Computed values

Formula  Symmetry  Case  Method  Remark  Result
sapphire (aluminum oxide)  -  N-Ca pair (NO–CaAl), in its lowest form at each charge  DD-r²SCAN  the supercell may bias an open shell's anisotropy; not checked against measurements  lowest principal value of the elastic dipole (positive if it expands the crystal) (charge -1, Fermi level at the valence band top) 14.4 eV; middle principal value of the elastic dipole (positive if it expands the crystal) (charge -1, Fermi level at the valence band top) 31.6 eV; highest principal value of the elastic dipole (positive if it expands the crystal) (charge -1, Fermi level at the valence band top) 32.5 eV
C-type yttria  -  Hf-Ca pair (HfY–CaY), in its lowest form at each charge  DFT-HSE06  the supercell may bias an open shell's anisotropy; not checked against measurements  lowest principal value of the elastic dipole (positive if it expands the crystal) (charge +1, Fermi level at the valence band top) -6.5 eV; middle principal value of the elastic dipole (positive if it expands the crystal) (charge +1, Fermi level at the valence band top) -3.6 eV; highest principal value of the elastic dipole (positive if it expands the crystal) (charge +1, Fermi level at the valence band top) -2.2 eV
β-silicon carbide  -  substitutional Sc impurity at the Si site (ScSi), in its lowest form at each charge  DD-r²SCAN  not checked against measurements  lowest principal value of the elastic dipole (positive if it expands the crystal) (charge 0) 13.5 eV; middle principal value of the elastic dipole (positive if it expands the crystal) (charge 0) 14.1 eV; highest principal value of the elastic dipole (positive if it expands the crystal) (charge 0) 14.1 eV
cubic BAs  F-43m  Zr on B's site next to a vacancy of B, in the lowest form on its migration path  DFT-PBEsol  a rival form or path lies close; not checked against measurements  lowest principal value of the elastic dipole (positive if it expands the crystal) (charge -2, Fermi level at the valence band top) -3.6 eV; middle principal value of the elastic dipole (positive if it expands the crystal) (charge -2, Fermi level at the valence band top) 20.0 eV; highest principal value of the elastic dipole (positive if it expands the crystal) (charge -2, Fermi level at the valence band top) 21.7 eV
rutile germania  P4_2/mnm, no. 136  substitutional Cr impurity at the Ge site (CrGe), in its lowest form at each charge  DD-r²SCAN  the supercell may bias an open shell's anisotropy; not checked against measurements  lowest principal value of the elastic dipole (positive if it expands the crystal) (charge +1, Fermi level at the valence band top) -2.7 eV; middle principal value of the elastic dipole (positive if it expands the crystal) (charge +1, Fermi level at the valence band top) 0.0 eV; highest principal value of the elastic dipole (positive if it expands the crystal) (charge +1, Fermi level at the valence band top) 2.1 eV
C-type scandia  -  vacancy-Al pair (VSc–AlSc), in its lowest form at each charge  DFT-HSE06  the pair may not be bound; not checked against measurements  lowest principal value of the elastic dipole (positive if it expands the crystal) (charge -3, Fermi level at the valence band top) -0.7 eV; middle principal value of the elastic dipole (positive if it expands the crystal) (charge -3, Fermi level at the valence band top) 1.4 eV; highest principal value of the elastic dipole (positive if it expands the crystal) (charge -3, Fermi level at the valence band top) 8.3 eV
wurtzite gallium nitride  P6_3mc, no. 186  In-B pair (InGa–BGa), in its lowest form at each charge  DFT-HSE06  not checked against measurements  lowest principal value of the elastic dipole (positive if it expands the crystal) (charge +1, Fermi level at the valence band top) -3.1 eV; middle principal value of the elastic dipole (positive if it expands the crystal) (charge +1, Fermi level at the valence band top) -0.8 eV; highest principal value of the elastic dipole (positive if it expands the crystal) (charge +1, Fermi level at the valence band top) 7.3 eV
monoclinic hafnia  P2_1/c, no. 14  Cu-La pair (Cu_i–La_Hf), in its lowest form at each charge  DFT-r2SCAN  not checked against measurements  lowest principal value of the elastic dipole (positive if it expands the crystal) (charge +2, Fermi level at the valence band top) 24.5 eV; middle principal value of the elastic dipole (positive if it expands the crystal) (charge +2, Fermi level at the valence band top) 29.9 eV; highest principal value of the elastic dipole (positive if it expands the crystal) (charge +2, Fermi level at the valence band top) 32.7 eV
zinc blende ZnS  F-43m, no. 216  vacancy-In pair (VZn–InZn), in the lowest form on its migration path  DFT-HSE06  a rival form or path lies close; not checked against measurements  lowest principal value of the elastic dipole (positive if it expands the crystal) (charge -1, Fermi level at the valence band top) 0.3 eV; middle principal value of the elastic dipole (positive if it expands the crystal) (charge -1, Fermi level at the valence band top) 0.8 eV; highest principal value of the elastic dipole (positive if it expands the crystal) (charge -1, Fermi level at the valence band top) 1.1 eV
zinc blende gallium arsenide  -  Si-Se pair (SiAs–SeAs), in its lowest form at each charge  DFT-r2SCAN  -  lowest principal value of the elastic dipole (positive if it expands the crystal) (charge 0) 0.8 eV; middle principal value of the elastic dipole (positive if it expands the crystal) (charge 0) 0.9 eV; highest principal value of the elastic dipole (positive if it expands the crystal) (charge 0) 1.2 eV
monoclinic ZrO2  P21/c  Sr on Zr's site next to Ta on Zr's site, in its lowest form at each charge  DD-r²SCAN  not checked against measurements  lowest principal value of the elastic dipole (positive if it expands the crystal) (charge -1, Fermi level at the valence band top) 5.7 eV; middle principal value of the elastic dipole (positive if it expands the crystal) (charge -1, Fermi level at the valence band top) 11.4 eV; highest principal value of the elastic dipole (positive if it expands the crystal) (charge -1, Fermi level at the valence band top) 17.1 eV
alpha-Ti  P63/mmc  Mn on Ti's site next to a vacancy of Ti, in the lowest form on its migration path  RPBE  a rival form or path lies close; the same calculation in PBEsol missed its lab check  lowest principal value of the elastic dipole (positive if it expands the crystal) -8.2 eV; middle principal value of the elastic dipole (positive if it expands the crystal) -6.8 eV; highest principal value of the elastic dipole (positive if it expands the crystal) -5.4 eV
w-aluminum nitride  -  Si-Li pair (SiAl–LiAl), in its lowest form at each charge  DFT-HSE06  not checked against measurements  lowest principal value of the elastic dipole (positive if it expands the crystal) (charge -1, Fermi level at the valence band top) -7.7 eV; middle principal value of the elastic dipole (positive if it expands the crystal) (charge -1, Fermi level at the valence band top) 2.6 eV; highest principal value of the elastic dipole (positive if it expands the crystal) (charge -1, Fermi level at the valence band top) 4.5 eV
zinc-blende InP  F-43m  N on P's site next to a vacancy of P, in the lowest form on its migration path  DFT-HSE06  a rival form or path lies close; the same calculation in r2SCAN missed its lab check  lowest principal value of the elastic dipole (positive if it expands the crystal) (charge -1, Fermi level at the valence band top) -25.1 eV; middle principal value of the elastic dipole (positive if it expands the crystal) (charge -1, Fermi level at the valence band top) -24.1 eV; highest principal value of the elastic dipole (positive if it expands the crystal) (charge -1, Fermi level at the valence band top) -12.9 eV
HfZrO4 (HZO)  Pc, no. 7  W-Al pair (WHf–AlZr), an ordered alloy, in its lowest form at each charge  DFT-r2SCAN  not checked against measurements  lowest principal value of the elastic dipole (positive if it expands the crystal) (charge +1, Fermi level at the valence band top) -19.8 eV; middle principal value of the elastic dipole (positive if it expands the crystal) (charge +1, Fermi level at the valence band top) -12.4 eV; highest principal value of the elastic dipole (positive if it expands the crystal) (charge +1, Fermi level at the valence band top) 0.7 eV
beta-gallium(III) oxide  -  S-N pair (SO–NO), in its lowest form at each charge  DFT-HSE06  not checked against measurements  lowest principal value of the elastic dipole (positive if it expands the crystal) (charge -1, Fermi level at the valence band top) 13.8 eV; middle principal value of the elastic dipole (positive if it expands the crystal) (charge -1, Fermi level at the valence band top) 14.8 eV; highest principal value of the elastic dipole (positive if it expands the crystal) (charge -1, Fermi level at the valence band top) 20.6 eV